Within B1WC, CdAu2GeS4 in I-42m is found to have a calculated band gap of 0.37 eV.

Within r²SCAN, NiPtRhOs in Pmmm (under biaxial strain of +2.4% in the (010) plane) is found to have a longest distance from Ni to its first shell of neighbours of 2.735 Å and a strain normal to the (010) plane of -2.284 %.